DFT results

Me-amd loss from adsorbed Al(Me-amd)Cl2, giving AlCl2* + Me-amd*, on Al/Co-terminated CoAl(110), Me-amd: N,N'-dimethylacetamidinate; harmonic transition-state theory on RPBE//rev-vdW-DF2; log10 of the forward rate constant in s⁻¹ at 200 °C: 13.0; log10 of the forward rate constant in s⁻¹ at 300 °C: 13.1; log10 of the forward rate constant in s⁻¹ at 400 °C: 13.1; log10 of the reverse rate coefficient in s⁻¹ per surface site at 300 °C, for unit coverages of the reacting species: 10.0; log10 of the reaction probability per incident gas molecule at 300 °C: -8.2
cyclo[CH(SiCl3)CHCHCHCH]* → cyclo[CH(SiCl2)CHCHCHCH]* + Cl* on Si-terminated IrSi(011) (b < a < c); harmonic transition-state theory on RPBE//rev-vdW-DF2 (remark: the barrier may be too low, as DFT didn't follow the whole path); log10 of the forward rate constant in s⁻¹ at 200 °C: -7.4; log10 of the forward rate constant in s⁻¹ at 300 °C: -3.8; log10 of the forward rate constant in s⁻¹ at 400 °C: -1.3; log10 of the reverse rate coefficient in s⁻¹ per surface site at 300 °C, for unit coverages of the reacting species: -12.0; log10 of the reaction probability per incident gas molecule at 300 °C: -19.4
H loss from SiH3Cl* to give SiH2Cl* and H* on the Si-terminated (210) facet of TiSi (axis convention b < c < a); harmonic transition-state theory on RPBE//rev-vdW-DF2; log10 of the forward rate constant in s⁻¹ at 200 °C: 12.4; log10 of the forward rate constant in s⁻¹ at 300 °C: 12.6; log10 of the forward rate constant in s⁻¹ at 400 °C: 12.8; log10 of the reverse rate coefficient in s⁻¹ per surface site at 300 °C, for unit coverages of the reacting species: 12.3; log10 of the reaction probability per incident gas molecule at 300 °C: -0.4
CHCO* → CH* + CO* on Co(0001); harmonic transition-state theory on r²SCAN+rVV10//rev-vdW-DF2 (remark: the same calculation in rev-vdW-DF2 missed its lab check on barriers); log10 of the forward rate constant in s⁻¹ at 200 °C: 6.5; log10 of the forward rate constant in s⁻¹ at 300 °C: 7.7; log10 of the forward rate constant in s⁻¹ at 400 °C: 8.5; log10 of the reverse rate coefficient in s⁻¹ per surface site at 300 °C, for unit coverages of the reacting species: 6.6
CH3CHCH2* → CH3CHCH* + H* on the Si-terminated tetragonal WSi2(112) surface; harmonic transition-state theory on r²SCAN+rVV10//rev-vdW-DF2 (remark: the same calculation in rev-vdW-DF2 missed its lab check on barriers); log10 of the forward rate constant in s⁻¹ at 200 °C: 1.3; log10 of the forward rate constant in s⁻¹ at 300 °C: 3.4; log10 of the forward rate constant in s⁻¹ at 400 °C: 4.8; log10 of the reverse rate coefficient in s⁻¹ per surface site at 300 °C, for unit coverages of the reacting species: 1.3; log10 of the reaction probability per incident gas molecule at 300 °C: -1.6
the reaction Mo(OH)N* → MoN* + OH* on Mo/N-terminated β-Mo2N(001); harmonic transition-state theory on RPBE//rev-vdW-DF2; log10 of the forward rate constant in s⁻¹ at 200 °C: -2.8; log10 of the forward rate constant in s⁻¹ at 300 °C: -0.1; log10 of the forward rate constant in s⁻¹ at 400 °C: 1.8; log10 of the reverse rate coefficient in s⁻¹ per surface site at 300 °C, for unit coverages of the reacting species: 10.0
dissociation of adsorbed AlH(CH3)2 into adsorbed Al(CH3)2 and H on the Al/Sc-terminated Al3Sc(111) surface; harmonic transition-state theory on optB88-vdW//rev-vdW-DF2 (remark: the same calculation in rev-vdW-DF2 missed its lab check on barriers); log10 of the forward rate constant in s⁻¹ at 200 °C: 12.8; log10 of the forward rate constant in s⁻¹ at 300 °C: 12.8; log10 of the forward rate constant in s⁻¹ at 400 °C: 12.8; log10 of the reverse rate coefficient in s⁻¹ per surface site at 300 °C, for unit coverages of the reacting species: 10.4; log10 of the reaction probability per incident gas molecule at 300 °C: 0.0
Mo(CH3)Cl3* → MoCl3* + CH3* on Mo(111); harmonic transition-state theory on r²SCAN+rVV10//rev-vdW-DF2 (remark: the same calculation in rev-vdW-DF2 missed its lab check on barriers; only an estimate, as no saddle converged; further bonds break past the saddle); log10 of the forward rate constant in s⁻¹ at 200 °C: 12.7; log10 of the forward rate constant in s⁻¹ at 300 °C: 12.7; log10 of the forward rate constant in s⁻¹ at 400 °C: 12.8; log10 of the reverse rate coefficient in s⁻¹ per surface site at 300 °C, for unit coverages of the reacting species: 7.5
the reaction cyclo[C(CH2CH3)(Si)CHCHCHCH]* → (EtCp)* + Si* on Ni-terminated δ-Ni2Si(100) (axes b < a < c); harmonic transition-state theory on r²SCAN+rVV10//rev-vdW-DF2 (remark: the same calculation in rev-vdW-DF2 missed its lab check on barriers); log10 of the forward rate constant in s⁻¹ at 200 °C: 4.8; log10 of the forward rate constant in s⁻¹ at 300 °C: 6.4; log10 of the forward rate constant in s⁻¹ at 400 °C: 7.4
the reaction Ta(CH3O)3(NH)* → Ta(CH3O)2(NH)* + CH3O* on N-terminated ε-TaN(10-11); harmonic transition-state theory on optB88-vdW//rev-vdW-DF2 (remark: the same calculation in rev-vdW-DF2 missed its lab check on barriers); log10 of the forward rate constant in s⁻¹ at 200 °C: 8.2; log10 of the forward rate constant in s⁻¹ at 300 °C: 9.2; log10 of the forward rate constant in s⁻¹ at 400 °C: 9.9; log10 of the reverse rate coefficient in s⁻¹ per surface site at 300 °C, for unit coverages of the reacting species: 0.5
the reaction WBr2* + H* → WBr* + HBr* on W(110); harmonic transition-state theory on rev-vdW-DF2 (remark: this method missed its lab check on barriers; probably too high; only an estimate, as no saddle converged); log₁₀(k_1/s⁻¹), forward step, per site with θ = 1 for each adsorbed reactant, T = 200 °C: -17.8; log₁₀(k_1/s⁻¹), forward step, per site with θ = 1 for each adsorbed reactant, T = 300 °C: -12.0; log₁₀(k_1/s⁻¹), forward step, per site with θ = 1 for each adsorbed reactant, T = 400 °C: -7.9; log10 of the reverse rate coefficient in s⁻¹ per surface site at 300 °C, for unit coverages of the reacting species: 8.8
reaction Si2H6* → 2 SiH3* on Mo/Si-terminated tetragonal MoSi2(110); harmonic transition-state theory on optB88-vdW//rev-vdW-DF2 (remark: the same calculation in rev-vdW-DF2 missed its lab check on barriers; an adsorbate has partly split; it probably has a faster way to split); log10 of the forward rate constant in s⁻¹ at 200 °C: 8.7; log10 of the forward rate constant in s⁻¹ at 300 °C: 9.4; log10 of the forward rate constant in s⁻¹ at 400 °C: 9.9
I loss from SiH2I2* to give SiH2I* and I* on the Si-terminated (111) facet of CoSi2 already carrying 16.1 Si adatoms per nm², 1.12 nm² cell; harmonic transition-state theory on r²SCAN+rVV10//rev-vdW-DF2 (remark: the same calculation in rev-vdW-DF2 missed its lab check on clean surfaces' barriers); log10 of the forward rate constant in s⁻¹ at 200 °C: 8.5; log10 of the forward rate constant in s⁻¹ at 300 °C: 9.1; log10 of the forward rate constant in s⁻¹ at 400 °C: 9.6; log10 of the reverse rate coefficient in s⁻¹ per surface site at 300 °C, for unit coverages of the reacting species: -2.0; log10 of the reaction probability per incident gas molecule at 300 °C: -3.4
the reaction Zr(CH3)* → Zr* + CH3* on Si-terminated ZrSi2(021) (axes c < a < b); harmonic transition-state theory on rev-vdW-DF2 (remark: this method missed its lab check on barriers; an earlier saddle may be higher); log10 of the forward rate constant in s⁻¹ at 200 °C: 9.0; log10 of the forward rate constant in s⁻¹ at 300 °C: 9.4; log10 of the forward rate constant in s⁻¹ at 400 °C: 9.7; log10 of the reverse rate coefficient in s⁻¹ per surface site at 300 °C, for unit coverages of the reacting species: 7.2
RuCl2(a) + H(a) → RuCl(a) + HCl(a) on RuAl(100) (Al-terminated); harmonic transition-state theory on optB88-vdW//rev-vdW-DF2 (remark: the same calculation in rev-vdW-DF2 missed its lab check on barriers; only an estimate, as no saddle converged); log₁₀(k_1/s⁻¹), forward step, per site with θ = 1 for each adsorbed reactant, T = 200 °C: -3.1; log₁₀(k_1/s⁻¹), forward step, per site with θ = 1 for each adsorbed reactant, T = 300 °C: -0.1; log₁₀(k_1/s⁻¹), forward step, per site with θ = 1 for each adsorbed reactant, T = 400 °C: 2.1; log10 of the reverse rate coefficient in s⁻¹ per surface site at 300 °C, for unit coverages of the reacting species: 10.7
reaction cyclo[C(CH2CH3)CH(O)CHCHCHCH]* → PhEt* + O* on Ru(10-15), PhEt: ethylbenzene; harmonic transition-state theory on rev-vdW-DF2 (remark: this method missed its lab check on barriers); log10 of the forward rate constant in s⁻¹ at 200 °C: 11.7; log10 of the forward rate constant in s⁻¹ at 300 °C: 12.0; log10 of the forward rate constant in s⁻¹ at 400 °C: 12.3; log10 of the reverse rate coefficient in s⁻¹ per surface site at 300 °C, for unit coverages of the reacting species: -2.2
reaction Me-amd* + O* → CH3NC(CH3)NCH2* + OH* on Rh(111), Me-amd: N,N'-dimethylacetamidinate; harmonic transition-state theory on RPBE//rev-vdW-DF2; log₁₀(k_1/s⁻¹), forward step, per site with θ = 1 for each adsorbed reactant, T = 200 °C: -0.9; log₁₀(k_1/s⁻¹), forward step, per site with θ = 1 for each adsorbed reactant, T = 300 °C: 1.5; log₁₀(k_1/s⁻¹), forward step, per site with θ = 1 for each adsorbed reactant, T = 400 °C: 3.2; log10 of the reverse rate coefficient in s⁻¹ per surface site at 300 °C, for unit coverages of the reacting species: 2.8
reaction TaH3Cp2* → TaH3(Cp)* + (Cp)* on Si-terminated TaSi2(10-12); harmonic transition-state theory on r²SCAN+rVV10//rev-vdW-DF2 (remark: the same calculation in rev-vdW-DF2 missed its lab check on barriers; it probably has a faster way to split; DFT didn't follow the whole path); log10 of the forward rate constant in s⁻¹ at 200 °C: 3.5; log10 of the forward rate constant in s⁻¹ at 300 °C: 5.2; log10 of the forward rate constant in s⁻¹ at 400 °C: 6.3; log10 of the reaction probability per incident gas molecule at 300 °C: -0.1
surface reaction Cu(cyclo[CH2CH2CHCHCH2CHCHCH])_ads → Cu_ads + cyclo[CH2CH2CHCHCH2CHCHCH]_ads on Cu(111); harmonic transition-state theory on RPBE//rev-vdW-DF2 (remark: DFT didn't follow the whole path); log10 of the forward rate constant in s⁻¹ at 200 °C: -2.5; log10 of the forward rate constant in s⁻¹ at 300 °C: 0.0; log10 of the forward rate constant in s⁻¹ at 400 °C: 1.8; log10 of the reverse rate coefficient in s⁻¹ per surface site at 300 °C, for unit coverages of the reacting species: 5.3
reaction Ti(N(CH3)2)3* → Ti(N(CH3)2)2* + N(CH3)2* on Al-terminated γ-TiAl(110); harmonic transition-state theory on optB88-vdW//rev-vdW-DF2 (remark: the same calculation in rev-vdW-DF2 missed its lab check on barriers; the program warned about an electronic state); log10 of the forward rate constant in s⁻¹ at 200 °C: 2.3; log10 of the forward rate constant in s⁻¹ at 300 °C: 4.1; log10 of the forward rate constant in s⁻¹ at 400 °C: 5.4; log10 of the reverse rate coefficient in s⁻¹ per surface site at 300 °C, for unit coverages of the reacting species: 3.7
fluorine loss from adsorbed SiF3 (SiF3* → SiF2* + F*) on the Si/Ti-terminated C54-TiSi2(131) slab with bulk axes a < b < c; harmonic transition-state theory on r²SCAN+rVV10//rev-vdW-DF2 (remark: the same calculation in rev-vdW-DF2 missed its lab check on barriers); log10 of the forward rate constant in s⁻¹ at 200 °C: 10.9; log10 of the forward rate constant in s⁻¹ at 300 °C: 11.2; log10 of the forward rate constant in s⁻¹ at 400 °C: 11.5; log10 of the reverse rate coefficient in s⁻¹ per surface site at 300 °C, for unit coverages of the reacting species: 7.3
loss of one H atom from adsorbed CNH2 to the surface, forming CNH* and H*, on Si-terminated NbSi2(10-12); harmonic transition-state theory on rev-vdW-DF2 (remark: this method missed its lab check on barriers; the surface itself rearranges); log10 of the forward rate constant in s⁻¹ at 200 °C: 4.6; log10 of the forward rate constant in s⁻¹ at 300 °C: 6.1; log10 of the forward rate constant in s⁻¹ at 400 °C: 7.2; log10 of the reverse rate coefficient in s⁻¹ per surface site at 300 °C, for unit coverages of the reacting species: 1.4
the reaction Ni(CO)4* + O* → Ni(CO)3* + CO2* on Ni(111); harmonic transition-state theory on r²SCAN+rVV10//rev-vdW-DF2 (remark: the same calculation in rev-vdW-DF2 missed its lab check on barriers; the barrier may be far too high, as the path may not begin at the reactant's lowest pose; only an estimate, as no saddle converged; a reactant or product has no intact minimum); log₁₀(k_1/s⁻¹), forward step, per site with θ = 1 for each adsorbed reactant, T = 200 °C: 1.6; log₁₀(k_1/s⁻¹), forward step, per site with θ = 1 for each adsorbed reactant, T = 300 °C: 3.6; log₁₀(k_1/s⁻¹), forward step, per site with θ = 1 for each adsorbed reactant, T = 400 °C: 4.9
reaction Ir(MeCp)(cod)* + O* → Ir(cod)* + cyclo[C(CH3)(O)CHCHCHCH]* on Ir(211), cod: 1,5-cyclooctadiene; harmonic transition-state theory on RPBE//rev-vdW-DF2 (remark: the saddle is only one stage's, and another may be higher; a much lower path may exist; DFT didn't follow the whole path); log₁₀(k_1/s⁻¹), forward step, per site with θ = 1 for each adsorbed reactant, T = 200 °C: -17.5; log₁₀(k_1/s⁻¹), forward step, per site with θ = 1 for each adsorbed reactant, T = 300 °C: -12.2; log₁₀(k_1/s⁻¹), forward step, per site with θ = 1 for each adsorbed reactant, T = 400 °C: -8.5; log10 of the reverse rate coefficient in s⁻¹ per surface site at 300 °C, for unit coverages of the reacting species: -22.8
reaction Hf(N(CH3)2)2N* → Hf(N(CH3)2)N* + N(CH3)2* on Hf/N-terminated HfN(100); harmonic transition-state theory on r²SCAN+rVV10//rev-vdW-DF2 (remark: the same calculation in rev-vdW-DF2 missed its lab check on barriers; the saddle has no imaginary mode on a rigid slab; the program warned about an electronic state); log10 of the forward rate constant in s⁻¹ at 200 °C: -2.5; log10 of the forward rate constant in s⁻¹ at 300 °C: 0.2; log10 of the forward rate constant in s⁻¹ at 400 °C: 2.1
elementary step MoCl4* + SiI3* → MoCl3* + SiClI3* on Si-terminated Mo3Si(110); harmonic transition-state theory on r²SCAN+rVV10//rev-vdW-DF2 (remark: the same calculation in rev-vdW-DF2 missed its lab check on barriers); log₁₀(k_1/s⁻¹), forward step, per site with θ = 1 for each adsorbed reactant, T = 200 °C: 1.1; log₁₀(k_1/s⁻¹), forward step, per site with θ = 1 for each adsorbed reactant, T = 300 °C: 3.2; log₁₀(k_1/s⁻¹), forward step, per site with θ = 1 for each adsorbed reactant, T = 400 °C: 4.6; log10 of the reverse rate coefficient in s⁻¹ per surface site at 300 °C, for unit coverages of the reacting species: 0.5
the reaction AlCl2I* → AlClI* + Cl* on Al/Ir-terminated IrAl(110); harmonic transition-state theory on r²SCAN+rVV10//rev-vdW-DF2 (remark: the same calculation in rev-vdW-DF2 missed its lab check on barriers; the saddle has no imaginary mode on a rigid slab; the saddle is mainly another motion than the bond's breaking); log10 of the forward rate constant in s⁻¹ at 200 °C: 8.0; log10 of the forward rate constant in s⁻¹ at 300 °C: 8.8; log10 of the forward rate constant in s⁻¹ at 400 °C: 9.3; log10 of the reverse rate coefficient in s⁻¹ per surface site at 300 °C, for unit coverages of the reacting species: 11.8; log10 of the reaction probability per incident gas molecule at 300 °C: 0.0
the reaction CHNH* → HCN* + H* on N/Ti-terminated TiN(100); harmonic transition-state theory on r²SCAN+rVV10//rev-vdW-DF2 (remark: the same calculation in rev-vdW-DF2 missed its lab check on barriers); log10 of the forward rate constant in s⁻¹ at 200 °C: -2.0; log10 of the forward rate constant in s⁻¹ at 300 °C: 0.7; log10 of the forward rate constant in s⁻¹ at 400 °C: 2.7; log10 of the reverse rate coefficient in s⁻¹ per surface site at 300 °C, for unit coverages of the reacting species: 6.3
dissociation of adsorbed HCO into adsorbed CH and O on the Al/Rh-terminated RhAl(110) surface; harmonic transition-state theory on rev-vdW-DF2 (remark: this method missed its lab check on barriers); log10 of the forward rate constant in s⁻¹ at 200 °C: 1.9; log10 of the forward rate constant in s⁻¹ at 300 °C: 3.8; log10 of the forward rate constant in s⁻¹ at 400 °C: 5.1; log10 of the reverse rate coefficient in s⁻¹ per surface site at 300 °C, for unit coverages of the reacting species: 2.0
reaction SiOCH(CH2N(CH3)2)(CH3)* → dmap* + Si* on Si-terminated NiSi2(111), dmap: 1-dimethylamino-2-propoxide; harmonic transition-state theory on r²SCAN+rVV10//rev-vdW-DF2 (remark: the same calculation in rev-vdW-DF2 missed its lab check on barriers; no saddle was found on the path); log10 of the forward rate constant in s⁻¹ at 200 °C: 12.0; log10 of the forward rate constant in s⁻¹ at 300 °C: 12.3; log10 of the forward rate constant in s⁻¹ at 400 °C: 12.6; log10 of the reverse rate coefficient in s⁻¹ per surface site at 300 °C, for unit coverages of the reacting species: 6.9
elementary step CH2C(C)CH2* → CH2CC* + CH2* on θ-CuAl2(001) with Al termination; harmonic transition-state theory on optB88-vdW//rev-vdW-DF2 (remark: the same calculation in rev-vdW-DF2 missed its lab check on barriers; the surface itself rearranges); log10 of the forward rate constant in s⁻¹ at 200 °C: -3.2; log10 of the forward rate constant in s⁻¹ at 300 °C: -0.2; log10 of the forward rate constant in s⁻¹ at 400 °C: 1.8; log10 of the reverse rate coefficient in s⁻¹ per surface site at 300 °C, for unit coverages of the reacting species: -0.8
dissociation of adsorbed NH2CH2CH2N into adsorbed NHCH2CH2N and H on the Al/Ni-terminated NiAl(110) surface; harmonic transition-state theory on RPBE//rev-vdW-DF2; log10 of the forward rate constant in s⁻¹ at 200 °C: 2.7; log10 of the forward rate constant in s⁻¹ at 300 °C: 4.6; log10 of the forward rate constant in s⁻¹ at 400 °C: 5.9; log10 of the reverse rate coefficient in s⁻¹ per surface site at 300 °C, for unit coverages of the reacting species: 5.5